Simulation summary

We ran r²SCAN ΔSCF on r²SCAN+rVV10 geometries on a Cl atom (in ClH2Si; bonded to Si, and to Cu of the surface) of reacted SiH2Cl2 (split into ClH2Si (on Cu) and Cl (on Cu)) on uncovered (100) face of copper (adsorbed at an areal density of 0.99/nm²) (remark: not checked against measurements; other products may be lower) and found that its Cl 2p3/2 binding energy shift relative to Cl bonded to Si in gas-phase SiH$_2$Cl$_2$ (work function of the adsorbate-free surface added) is -2.63 eV, its Cl 2p3/2 BE shift, initial-state part (adsorbate-free surface WF added, reference: Cl bonded to Si in gas-phase SiH$_2$Cl$_2$) is 0.41 eV and its Cl 2p3/2 BE shift due to final-state effects, referenced to Cl bound to Si in SiH$_2$Cl$_2$ vapor (WF of the adsorbate-free surface added to the BE) is -3.04 eV.
When a Cl atom (bonded to Al) of intact adsorbed AlCl3 on bare monoclinic-phase HfO$_2$ ($\bar{1}$11) substrate (adsorbed at an areal density of 0.76/nm²) is calculated with PBEsol ΔSCF on r²SCAN+rVV10 geometries (remark: not checked against measurements), the ΔBE(Cl 2p3/2) vs. Cl bonded to Al in AlCl$_3$(g) is -2.23 eV.